Crystal; Symmetry; Case; Functional; Remark; Result
ordered ZnSe0.25S0.75; P-43m, #215; copper in an interstitial position, alloy with an ordered atomic arrangement; DD-RSH-CAM; "a lower state may be missing; less sure for a partly filled d or f shell; a charge may not be stable; this method missed its lab check"; "charge-state transition level (+2/+1) referenced to the VBM 0.01 eV; charge-state transition level (+2/+1) under the CBM 3.70 eV"
B-Nb2O5; -; substitutional rhenium impurity at the niobium site; r2SCAN with HSE06 band edges; "spin-orbit coupling matters here, and is left out; less sure for a partly filled d or f shell; a charge may not be stable; the host's gap is unsure"; "charge-state transition level (+1/0) referenced to the VBM 2.95 eV; donor ionization energy (+1/0) 1.11 eV; acceptor ionization energy (0/-1) 3.04 eV; charge-state transition level (0/-1) under the CBM 1.02 eV"
alpha-quartz O2Si; -; boron in an interstitial position, total spin moment of 1 μB in the +2 charge state and 0 μB in the +1 charge state, with a metastable structure in the +2 charge state; HSE06; one charge is never the lowest (negative U); "charge-state transition level (+2/+1) referenced to the VBM 1.19 eV; charge-state transition level (+2/+1) under the CBM 6.63 eV"
monoclinic ZrO2; P21/c; interstitial O, net spin 0 μB at charge 0 and 1 μB at charge -1; HISS; "one charge is never the lowest (negative U); this method missed its lab check"; "acceptor ionization energy (0/-1) 3.57 eV; charge-state transition level (0/-1) under the CBM 2.57 eV"
Si; -; pair made of sulfur at a substitutional site and boron at a substitutional site, total magnetization (μB): 0 for q = +1, 1 for q = 0; HSE06; -; "charge-state transition level (+1/0) referenced to the VBM 0.85 eV; donor ionization energy (+1/0) 0.29 eV"
ordered Mg0.5Zn0.5Se; P-4m2, #115; substitutional silicon impurity at the selenium site, alloy with an ordered atomic arrangement; r2SCAN+rVV10 with HSE06 band edges; the host's gap may be too narrow; "charge-state transition level (+2/0) referenced to the VBM 0.92 eV; charge-state transition level (+2/0) under the CBM 2.02 eV; acceptor ionization energy (0/-1) 1.78 eV; charge-state transition level (0/-1) under the CBM 1.16 eV"
sphalerite (SZn); -; molybdenum in an interstitial position; G0W0@r2SCAN + r2SCAN relaxation energies; "a lower state may be missing; less sure for a partly filled d or f shell; the host's gap may be too narrow; not converged with the cell's size; not checked against measurements"; charge-state transition level (+1/0) referenced to the VBM 2.83 eV
Ta dissolved interstitially in amorphous silicon nitride SiN:H with 20% H; -; ensemble mean over amorphous models, lowest-energy site in each; r²SCAN; "not checked against measurements; the glass is a bond-switching model"; "charge-state transition level (+2/+1) referenced to the VBM 0.55 eV; charge-state transition level (+1/0) referenced to the VBM 2.16 eV"
W substitution at Mo paired with a neighbouring H adatom, free-standing 2D 2H-MoTe2; -; -; r2SCAN+rVV10 + SOC; "the same atoms are lower as another defect; such values missed their lab check"; "charge-state transition level (+1/0) referenced to the VBM 0.62 eV; donor ionization energy (+1/0) 0.42 eV; ε(+1/0) vs. vacuum -4.32 eV; acceptor ionization energy (0/-1) 1.06 eV; charge-state transition level (0/-1) under the CBM -0.02 eV; ε(0/-1) vs. vacuum -3.89 eV"
Al3N4Y; Cm, #8; substitutional niobium impurity at the yttrium site, alloy with an ordered atomic arrangement; r2SCAN with HSE06 band edges; "less sure for a partly filled d or f shell; the host's gap may be too narrow"; "charge-state transition level (+2/+1) referenced to the VBM 2.70 eV; charge-state transition level (+2/+1) under the CBM 1.01 eV; charge-state transition level (+1/0) referenced to the VBM 3.19 eV; donor ionization energy (+1/0) 0.52 eV"
ordered Hf0.5Zr0.5O2; Pc, #7; pair made of a substitutional scandium impurity at the hafnium site and a substitutional carbon impurity at the oxygen site, ordered phase of the alloy, minimum-energy defect configuration at each q; r²SCAN; "the pair may not be bound; its two charges lie on unlike sites or axes; not checked against measurements"; "charge-state transition level (-1/-3) referenced to the VBM 2.62 eV; shift per unit pressure of the (-1/-3) defect level measured from the valence band edge, ET − EV 12 meV/GPa; d[EC − ε(-1/-3)]/dP 1 meV/GPa"
an adatom of Ni on free-standing monolayer 1T-SnSe2; -; -; r2SCAN+rVV10; "at one charge the adatom has sunk in, nearly as a split interstitial; such values missed their lab check"; "charge-state transition level (+2/+1) referenced to the VBM -0.57 eV; charge-state transition level (+2/+1) under the CBM 1.67 eV; ε(+2/+1) vs. vacuum -6.91 eV"
rhombohedral perovskite AlLaO3; -; substitutional nickel impurity at the aluminum site, total magnetization (μB): 1 for q = 0, 2 for q = -1; r²SCAN; this method missed its lab check; "acceptor ionization energy (0/-1) 1.27 eV; charge-state transition level (0/-1) under the CBM 3.12 eV"
wurtzite AlN; P63mc; P on Al's site, net spin 1 μB at charge +1 and 0 μB at charge 0, in a metastable form at charge 0; DD-r2SCAN; one charge is never the lowest (negative U); "charge-state transition level (+1/0) referenced to the VBM 4.04 eV; donor ionization energy (+1/0) 2.60 eV"
cubic diamond (C); -; pair made of hydrogen in an interstitial position and the carbon self-interstitial, total magnetization (μB): 1 for q = 0, 0 for q = -1; DD-r2SCAN; -; "acceptor ionization energy (0/-1) 4.48 eV; charge-state transition level (0/-1) under the CBM 1.10 eV"
wurtzite GaN; P63mc; Cd on Ga's site next to Cd on Ga's site, net spin 2 μB at charge 0 and 1 μB at charge -1; r²SCAN; this method missed its lab check; "acceptor ionization energy (0/-1) 0.25 eV; charge-state transition level (0/-1) under the CBM 2.12 eV"